At the DFT (r2SCAN) level, iron orthosilicate in No. 12 (remark: the magnetic order is undecided) shows a total magnetic moment per atom of 0.0 Bohr magnetons per atom.
According to r2SCAN+U, lead nickelate in No. 148 has a D_calc of 8.68 g/cc and an energy relative to competing phases of 44 meV/atom.
According to DFT (r2SCAN), Sn2Si in No. 44 has a total magnetic moment per atom of 0.0 Bohr magnetons per atom.
At the DFT (r2SCAN) level, FeCoPt2 in P4/mmm shows a total magnetic moment per atom of 1.5 Bohr magnetons per atom.
According to DFT (r2SCAN), tantalum(V) nitride in No. 12 (NSP calculation) has a D_calc of 9.89 g/cc and a cohesive energy of the solid of 7.17 eV atom⁻¹. When Ta3N5 (Ti3O5 type, C2/m) is measured, the density is 10.04 g/cm³ (calculated from lattice constants, electron diffraction).
At the a fit to the RPA's screening (on r2SCAN's bands) level, MgSiO3 in Fddd shows a screening parameter μ of 1.48 Å⁻¹.
At the DFT (PBEsol) level, V7CrGa4N4 in No. 186 shows a total magnetic moment per atom of 0.1 Bohr magnetons per atom.
At the r2SCAN+rVV10 level, LaYGa2O6 in Pmn21 shows a D_calc of 6.77 g/cc, an energy relative to competing phases of 25 meV/atom and a cohesive energy of the solid of 6.22 eV atom⁻¹.
At the r2SCAN+rVV10 level, BiHg3TeS3Br in No. 186 shows a total magnetic moment per atom of 0.0 Bohr magnetons per atom.
According to DFT (r2SCAN), CoSc2VN4 in No. 2 has a heat of formation of -1.3 eV atom⁻¹.
At the DFT (r2SCAN) level, LiTi2VN4 in No. 166 shows a heat of formation of -1.5 eV atom⁻¹.
According to r2SCAN+rVV10, Hf2WO7 in No. 4 has a heat of formation of -3.2 eV atom⁻¹.
According to r2SCAN+rVV10, BeAl2TeSe3 in No. 1 has a bulk modulus K of 50 GPa.
According to DFT (r2SCAN), Cr2V3N3 in No. 139 has a heat of formation of -0.9 eV atom⁻¹.
According to DFT (r2SCAN), ZnCo3S4 in No. 31 has a bulk modulus K of 73 GPa.
At the DFT (r2SCAN) level, the (101) surface of LiCu3Ga4S8 in P-4 shows a surface energy σ of 0.6 J m-2.
At the DFT (r2SCAN) level, Pd6Tl2H in No. 123 shows a bulk modulus K of 148 GPa.
At the DFT (r2SCAN) level, La2GdO4 in No. 164 shows a heat of formation of -3.5 eV atom⁻¹.
According to r2SCAN+rVV10, MgZr2O5 in Pnma has a total magnetic moment per atom of 0.0 Bohr magnetons per atom.
At the r2SCAN+U level, YCuO3 in No. 167 shows a max. atomic moment of 0.84 μ_B, a net magnetization of 0.00 T and a min(E_non-FM) − EFM of -239.5 meV per magnetic atom.
According to DFT (r2SCAN), LaGaWO6 in No. 14 has a volume of 13 A^3/atom.
According to DFT (r2SCAN), Y5ThCo3C6 in No. 44 has a shear modulus G of 65 GPa and a Young's modulus of 166 GPa.
According to DFT (PBEsol), a (10-11)-oriented Fe7B3 surface in No. 186 has a surface energy σ of 3.0 J m-2.
At the PBEsol+DMFT at 600 K with a fixed double counting, paramagnetic level, Co3Cu3H2 in No. 164 (double counting: fixed, bands: pbesol, kelvin: 600) shows a DMFT bandgap Eg in the PM phase of 0.0 eV, a ratio of the DMFT effective mass to the band mass of 2.12, a Sommerfeld coefficient γ per formula unit from DMFT of 66.2 mJ/(mol K²), a largest long-lived local moment along one axis in paramagnetic DMFT of 0.77 μ_B and a highest DMFT-calculated instantaneous local moment along the quantization axis of 1.56 μ_B.